DFT-r2SCAN run on orthorhombic Ba2SrTi3O9 (Cmmm), uniaxial ε_[100] = +2.4%, ε⊥ = 0 finished: harmonic mean of the directional hole effective masses = 1.219 m_e, E_strained − E_unstrained = 6.986 meV atom⁻¹, stress along the uniaxial loading direction (positive for tension) = 7.741 GPa
rev-vdW-DF2 run on orthorhombic Ge2O3 (Cmcm) finished: harmonic mean of the directional hole effective masses = 1.701 m_e, arithmetic mean of the Voigt and Reuss shear moduli = 50.40 GPa, VRH Young's modulus = 119.1 GPa, Poisson's ratio (Voigt–Reuss–Hill average) = 0.182
DFT-PBE run on tetragonal Al4As3PO16 (I-4), uniaxial ε_[001] = +3%, ε⊥ = 0 (remark: doubtful) finished: harmonic mean of the directional hole effective masses = 8.236 m_e
DFT-PBE run on tetragonal Ba2SnTiO6 (P4/mmm), -1% (110) biaxial strain (remark: doubtful) finished: harmonic mean of the directional hole effective masses = 1.143 m_e
DFT-PBE run on HfZrTiSiO8 (P2), +2% biaxial strain in the (100) plane, other dimensions held (remark: doubtful) finished: harmonic mean of the directional hole effective masses = 3.341 m_e
DFT-r2SCAN run on monoclinic ordered Si2.5Ge0.5N4 (Cc) finished: harmonic mean of the directional hole effective masses = 1.422 m_e
revPBE+D3(BJ) run on rhombohedral CdZn4SSe4 (R3m) finished: harmonic mean of the directional hole effective masses = 0.341 m_e
TASK run on cubic InP (F-43m) finished: harmonic mean of the directional hole effective masses = 0.217 m_e; vs experimental value: hole mass 0.6 m_e (zincblende)
LAK run on mullite-type Bi2Al4O9, -2.25% (001) biaxial strain finished: harmonic mean of the directional hole effective masses = 1.828 m_e
DFT-PBEsol run on monoclinic Hf2SnGeO8 (Cm) (remark: doubtful) finished: harmonic mean of the directional hole effective masses = 5.110 m_e
DFT-PBEsol run on Li6BiSbO8 (P2) (remark: doubtful) finished: harmonic mean of the directional hole effective masses = 1.895 m_e
WC run on tetragonal ordered Hf0.75Ti0.25O2 (P-4m2) (remark: doubtful) finished: harmonic mean of the directional hole effective masses = 1.120 m_e
DFT-PBEsol run on tetragonal Sr2HfSnO6 (P4/m) finished: harmonic mean of the directional hole effective masses = 1.136 m_e
DFT-PBE run on tetragonal ordered In0.875Al0.125P (P-42m) finished: harmonic mean of the directional hole effective masses = 0.147 m_e
DFT-PBEsol run on monoclinic ordered Ge0.5Si0.5O2 (P2_1/c) finished: harmonic mean of the directional hole effective masses = 1.254 m_e
DFT-PBE run on Sc5InN6 (C2/m) finished: harmonic mean of the directional hole effective masses = 0.525 m_e
DFT-PBE run on Mg2Zn2S2SeTe (P1), -2% biaxial strain in the (001) plane finished: harmonic mean of the directional hole effective masses = 0.454 m_e, E_strained − E_unstrained = 5.087 meV atom⁻¹, mean in-plane stress σ∥ (positive = tensile) = -1.564 GPa
DFT-PBE run on monoclinic Y2HfTiO7 (Cm) finished: harmonic mean of the directional hole effective masses = 1.557 m_e
DFT-PBEsol run on orthorhombic ordered AlP0.4As0.6 (Imm2) finished: harmonic mean of the directional hole effective masses = 0.395 m_e
DFT-PBE run on tetragonal Li4NH (I4_1/a), +1% (100) biaxial strain finished: harmonic mean of the directional hole effective masses = 2.266 m_e
DFT-PBEsol run on InSbSeTe2, sheet finished: harmonic mean of the directional hole effective masses = 0.300 m_e
DFT-PBEsol run on Sb2Se3, sheet finished: harmonic mean of the directional hole effective masses = 0.519 m_e
DFT-r2SCAN run on KV2O5 (Pmmn) (remark: doubtful) finished: harmonic mean of the directional hole effective masses = 4.524 m_e
r2SCAN+rVV10 run on monoclinic Hg2CrO4 (C2/c) finished: harmonic mean of the directional hole effective masses = 0.597 m_e